{"compound": "lithium tantalum selenide (LiTaSe₃)", "space_group": "R3c", "method": "DFT-PBEsol", "volume per atom [A^3/atom]": 21.3}
{"compound": "intermetallic ScCu₅", "space_group": "F-43m", "method": "MACE-MPA-0 (machine-learned potential)", "volume per atom [A^3/atom]": 13.7}
{"compound": "HfTiCN", "space_group": "Pmma", "method": "OFR2", "density of electronic states g(E) within roughly 0.2 eV on either side of the Fermi level [states/eV per atom]": 0.423}
{"compound": "Ni4MgSb", "space_group": "C2/m", "method": "DFT-HSE06", "volume per atom [A^3/atom]": 12.8}
{"compound": "manganese indium germanide (Mn₂InGe)", "space_group": "P4/mmm", "method": "PET-OMat-S (machine-learned potential)", "volume per atom [A^3/atom]": 15.2}
{"compound": "intermetallic HfScIn", "space_group": "P4/nmm", "method": "PET-OMat-S (machine-learned potential)", "elastic constant C44 [GPa]": 14.49, "Poisson's ratio (Voigt–Reuss–Hill average)": 0.361, "polycrystalline P-wave velocity [km s⁻¹]": 3.643, "S-wave velocity of the polycrystalline material [km s⁻¹]": 1.701, "θD from the mean sound velocity [K]": 198.4}
{"compound": "Ag₂CdGeS₄", "space_group": "I-42m", "system": "+2% axial strain in the [100] direction", "method": "PET-OMat-S (machine-learned potential)", "volume per atom [A^3/atom]": 23.7}
{"compound": "sodium molybdenum indium fluoride (NaMoIn₂F₆)", "space_group": "Fm-3m", "method": "HISS", "remark": "without LO-TO splitting", "ω_max(Γ) [1/cm]": 538}
{"compound": "barium osmium oxide (BaOsO₃)", "space_group": "Pm-3m", "system": "P = 12 GPa", "method": "DFT-PBEsol", "lowest optical-branch frequency at the BZ center (negative for an imaginary mode) [1/cm]": 133.1}
{"compound": "lithium mercury selenide (Li₂HgSe₂)", "space_group": "I4/mmm", "method": "DFT-PBEsol", "lowest optical-branch frequency at the BZ center (negative for an imaginary mode) [1/cm]": -42.78}
{"compound": "barium lanthanum telluride (BaLaTe₂)", "space_group": "R-3m", "method": "DFT-HSE06", "calculated Eg [eV]": 0.00}
{"compound": "ordered HgSe₀.₇₅Te₀.₂₅", "space_group": "Amm2", "method": "DFT-PBEsol", "incompressibility [GPa]": 48}
{"compound": "magnesium tin sulfide (MgSn₂S₃)", "space_group": "P-3m1", "method": "PET-MAD-S 1.6 (machine-learned potential)", "elastic constant C44 [GPa]": 44.79, "Poisson's ratio (Voigt–Reuss–Hill average)": 0.272, "polycrystalline P-wave velocity [km s⁻¹]": 4.892, "S-wave velocity of the polycrystalline material [km s⁻¹]": 2.736, "θD from the mean sound velocity [K]": 321.7}
{"compound": "ordered ZnSe₀.₂₅S₀.₅Te₀.₂₅", "space_group": "Cm", "system": "uniaxially strained by +3.6% along [100], zero transverse strain", "method": "PET-OMat-S (machine-learned potential)", "remark": "without LO-TO splitting", "ω_max(Γ) [1/cm]": 259}
{"compound": "In₃BN₂SbP", "space_group": "Cm", "method": "DFT-PBEsol", "heat of formation [eV atom⁻¹]": 0.11}
{"compound": "ordered Cd₀.₈Zn₀.₂Te", "space_group": "R3m", "method": "DFT-PBEsol", "volume per atom [A^3/atom]": 32.9}